Computed values

At the DD-RSH-CAM level, substitutional B on the Zr site in ordered Hf0.5Zr0.5O2 (P2_1, no. 4) (ordered phase of the alloy) shows a nearest-neighbour distance d_NN of B (neighbour: O), charge +3 of 1.44 angstrom, a displacement of B from the lattice site in charge state +3 of 0.92 angstrom, a nearest-neighbour distance d_NN of B (neighbour: O), charge 0 of 1.36 angstrom, a displacement of B from the lattice site in charge state 0 of 1.28 angstrom, a nearest-neighbour distance d_NN of B (neighbour: O), charge -1 of 1.37 angstrom and a displacement of B from the lattice site in charge state -1 of 1.28 angstrom. At the r2SCAN level, interstitial B in anatase TiO2 (I41/amd) shows a nearest-neighbour distance d_NN of B (neighbour: O), charge +3 of 1.37 angstrom. According to HSE06, substitutional B on the Y site in cubic Y2O3 (Ia-3, no. 206) (substitutional site 8a, coordination number 6 with O ligands, mean bond length at the site 2.28 Å) (remark: this charge state isn't settled) has a nearest-neighbour distance d_NN of B (neighbour: O), charge +4 of 1.40 angstrom, a displacement of B from the lattice site in charge state +4 of 1.18 angstrom, a nearest-neighbour distance d_NN of B (neighbour: O), charge +3 of 1.38 angstrom, a displacement of B from the lattice site in charge state +3 of 1.26 angstrom, a nearest-neighbour distance d_NN of B (neighbour: O), charge +1 of 1.39 angstrom and a displacement of B from the lattice site in charge state +1 of 1.24 angstrom. At the DD-RSH-CAM level, substitutional B on the Zr site in ferroelectric orthorhombic ZrO2 shows a nearest-neighbour distance d_NN of B (neighbour: O), charge +3 of 1.34 angstrom, a displacement of B from the lattice site in charge state +3 of 1.24 angstrom, a nearest-neighbour distance d_NN of B (neighbour: O), charge +2 of 1.41 angstrom, a displacement of B from the lattice site in charge state +2 of 1.17 angstrom, a nearest-neighbour distance d_NN of B (neighbour: O), charge +1 of 1.46 angstrom and a displacement of B from the lattice site in charge state +1 of 1.01 angstrom. At the DD-RSH-CAM level, substitutional B on the O site in YAG (Y3Al5O12) (remark: this charge state isn't settled) shows a nearest-neighbour distance d_NN of B (neighbour: O), charge +1 of 1.54 angstrom, a displacement of B from the lattice site in charge state +1 of 1.36 angstrom, a nearest-neighbour distance d_NN of B (neighbour: O), charge 0 of 1.67 angstrom, a displacement of B from the lattice site in charge state 0 of 0.68 angstrom, a nearest-neighbour distance d_NN of B (neighbour: Al), charge -1 of 1.98 angstrom and a displacement of B from the lattice site in charge state -1 of 0.16 angstrom. According to r2SCAN, substitutional B on the Al site in MgAl2O4 spinel (Fd-3m, no. 227) (remark: this charge state isn't settled) has a nearest-neighbour distance d_NN of B (neighbour: O), charge +3 of 1.47 angstrom, a displacement of B from the lattice site in charge state +3 of 0.65 angstrom, a nearest-neighbour distance d_NN of B (neighbour: O), charge +1 of 1.40 angstrom, a displacement of B from the lattice site in charge state +1 of 0.92 angstrom, a nearest-neighbour distance d_NN of B (neighbour: O), charge 0 of 1.39 angstrom and a displacement of B from the lattice site in charge state 0 of 0.86 angstrom. At the HSE06 level, B in an interstitial position in α-quartz SiO2 (P3_221, no. 154) shows a nearest-neighbour distance d_NN of B (neighbour: O), charge +3 of 1.50 angstrom, a nearest-neighbour distance d_NN of B (neighbour: O), charge +1 of 1.30 angstrom, a nearest-neighbour distance d_NN of B (neighbour: O), charge -1 of 1.30 angstrom and a nearest-neighbour distance d_NN of B (neighbour: O), charge -2 of 1.43 angstrom. At the DD-RSH-CAM level, substitutional B on the O site in Cu2O (Pn-3m, no. 224) (remark: this charge state isn't settled) shows a nearest-neighbour distance d_NN of B (neighbour: O), charge +1 of 1.24 angstrom, a displacement of B from the lattice site in charge state +1 of 0.54 angstrom, a nearest-neighbour distance d_NN of B (neighbour: O), charge 0 of 1.27 angstrom, a displacement of B from the lattice site in charge state 0 of 0.58 angstrom, a nearest-neighbour distance d_NN of B (neighbour: O), charge -1 of 1.28 angstrom and a displacement of B from the lattice site in charge state -1 of 0.57 angstrom. According to HSE06, B in an interstitial position in wurtzite ZnO (remark: this charge state isn't settled) has a nearest-neighbour distance d_NN of B (neighbour: O), charge +3 of 1.39 angstrom. According to DD-RSH-CAM, substitutional B on the W site in WO3 (P2_1/c, no. 14) (remark: this charge state isn't settled) has a nearest-neighbour distance d_NN of B (neighbour: O), charge -3 of 1.34 angstrom and a displacement of B from the lattice site in charge state -3 of 1.10 angstrom. At the HSE06 level, substitutional B on the Ti site in tetragonal BaTiO3 (remark: the perfect host is probably unstable at 0 K; this charge state isn't settled) shows a nearest-neighbour distance d_NN of B (neighbour: O), charge +3 of 1.42 angstrom, a displacement of B from the lattice site in charge state +3 of 1.07 angstrom, a nearest-neighbour distance d_NN of B (neighbour: O), charge +2 of 1.43 angstrom, a displacement of B from the lattice site in charge state +2 of 0.86 angstrom, a nearest-neighbour distance d_NN of B (neighbour: O), charge -1 of 1.37 angstrom and a displacement of B from the lattice site in charge state -1 of 0.96 angstrom. At the r2SCAN level, substitutional B on the O site in rutile GeO2 (P4_2/mnm, no. 136) shows a nearest-neighbour distance d_NN of B (neighbour: O), charge +2 of 1.45 angstrom, a displacement of B from the lattice site in charge state +2 of 1.96 angstrom, a nearest-neighbour distance d_NN of B (neighbour: O), charge +1 of 1.46 angstrom and a displacement of B from the lattice site in charge state +1 of 2.00 angstrom. According to DD-RSH-CAM, substitutional B on the O site in polar orthorhombic HfO2 (Pca2_1, no. 29) (substitutional site 4a, first coordination shell 3 × Hf and 1 × O, average site-to-neighbour distance 2.21 Å) has a nearest-neighbour distance d_NN of B (neighbour: O), charge +1 of 1.52 angstrom, a displacement of B from the lattice site in charge state +1 of 1.23 angstrom, a nearest-neighbour distance d_NN of B (neighbour: O), charge 0 of 1.52 angstrom, a displacement of B from the lattice site in charge state 0 of 0.96 angstrom, a nearest-neighbour distance d_NN of B (neighbour: O), charge -1 of 1.59 angstrom and a displacement of B from the lattice site in charge state -1 of 1.02 angstrom. At the r2SCAN level, substitutional B on the O site in α-Al2O3 (R-3c, no. 167) shows a nearest-neighbour distance d_NN of B (neighbour: O), charge +5 of 1.47 angstrom, a displacement of B from the lattice site in charge state +5 of 2.37 angstrom, a nearest-neighbour distance d_NN of B (neighbour: O), charge +3 of 1.42 angstrom, a displacement of B from the lattice site in charge state +3 of 1.39 angstrom, a nearest-neighbour distance d_NN of B (neighbour: O), charge +2 of 1.51 angstrom and a displacement of B from the lattice site in charge state +2 of 1.22 angstrom. According to r2SCAN, substitutional B on the Sr site in tausonite (SrTiO3) has a nearest-neighbour distance d_NN of B (neighbour: O), charge +1 of 1.38 angstrom and a displacement of B from the lattice site in charge state +1 of 1.63 angstrom. At the HSE06 level, substitutional B on the Ta site in ferroelectric LiTaO3 (R3c, no. 161) (remark: this charge state isn't settled) shows a nearest-neighbour distance d_NN of B (neighbour: O), charge +4 of 1.37 angstrom, a displacement of B from the lattice site in charge state +4 of 1.46 angstrom, a nearest-neighbour distance d_NN of B (neighbour: O), charge +3 of 1.38 angstrom, a displacement of B from the lattice site in charge state +3 of 1.42 angstrom, a nearest-neighbour distance d_NN of B (neighbour: O), charge -2 of 1.39 angstrom and a displacement of B from the lattice site in charge state -2 of 1.06 angstrom. At the DD-RSH-CAM level, B on O's site in rutile SnO2 (P42/mnm) (remark: this charge state isn't settled) shows a nearest-neighbour distance d_NN of B (neighbour: O), charge +5 of 1.47 angstrom, a displacement of B from the lattice site in charge state +5 of 1.84 angstrom, a nearest-neighbour distance d_NN of B (neighbour: O), charge +3 of 1.49 angstrom, a displacement of B from the lattice site in charge state +3 of 2.99 angstrom, a nearest-neighbour distance d_NN of B (neighbour: O), charge +2 of 1.46 angstrom and a displacement of B from the lattice site in charge state +2 of 3.11 angstrom. According to r2SCAN, B in an interstitial position in B-Ta2O5 (remark: this charge state isn't settled) has a nearest-neighbour distance d_NN of B (neighbour: O), charge -1 of 1.39 angstrom. According to HSE06, B in an interstitial position in rhombohedral YOF has a nearest-neighbour distance d_NN of B (neighbour: O), charge +3 of 1.36 angstrom, a nearest-neighbour distance d_NN of B (neighbour: O), charge +1 of 1.42 angstrom, a nearest-neighbour distance d_NN of B (neighbour: O), charge 0 of 1.50 angstrom, a nearest-neighbour distance d_NN of B (neighbour: O), charge -1 of 1.33 angstrom, a nearest-neighbour distance d_NN of B (neighbour: O), charge -2 of 1.41 angstrom and a nearest-neighbour distance d_NN of B (neighbour: O), charge -3 of 1.48 angstrom. According to DD-RSH-CAM, substitutional B on the O site in hafnon (HfSiO4) has a nearest-neighbour distance d_NN of B (neighbour: O), charge +1 of 1.59 angstrom, a displacement of B from the lattice site in charge state +1 of 1.28 angstrom, a nearest-neighbour distance d_NN of B (neighbour: Si), charge -1 of 1.84 angstrom, a displacement of B from the lattice site in charge state -1 of 0.17 angstrom, a nearest-neighbour distance d_NN of B (neighbour: Si), charge -2 of 1.81 angstrom and a displacement of B from the lattice site in charge state -2 of 0.35 angstrom. According to r2SCAN, substitutional B on the O site in MgO (Fm-3m, no. 225) has a nearest-neighbour distance d_NN of B (neighbour: O), charge +5 of 1.37 angstrom, a displacement of B from the lattice site in charge state +5 of 2.10 angstrom, a nearest-neighbour distance d_NN of B (neighbour: O), charge +4 of 1.43 angstrom, a displacement of B from the lattice site in charge state +4 of 1.97 angstrom, a nearest-neighbour distance d_NN of B (neighbour: O), charge +3 of 1.52 angstrom and a displacement of B from the lattice site in charge state +3 of 1.83 angstrom. According to HSE06, interstitial B in β-Ga2O3 (C2/m) (remark: this charge state isn't settled) has a nearest-neighbour distance d_NN of B (neighbour: O), charge +3 of 1.47 angstrom and a nearest-neighbour distance d_NN of B (neighbour: O), charge +1 of 1.34 angstrom. At the DD-RSH-CAM level, substitutional B on the O site in Dy2O3 (Ia-3, no. 206) shows a nearest-neighbour distance d_NN of B (neighbour: O), charge -1 of 1.59 angstrom, a displacement of B from the lattice site in charge state -1 of 1.65 angstrom, a nearest-neighbour distance d_NN of B (neighbour: Dy), charge -3 of 2.29 angstrom and a displacement of B from the lattice site in charge state -3 of 0.46 angstrom. According to HSE06, substitutional B on the Sc site in cubic Sc2O3 (Ia-3, no. 206) (Wyckoff 24d, CN = 6 (O), d_avg = 2.12 Å) has a nearest-neighbour distance d_NN of B (neighbour: O), charge -2 of 1.39 angstrom and a displacement of B from the lattice site in charge state -2 of 1.54 angstrom.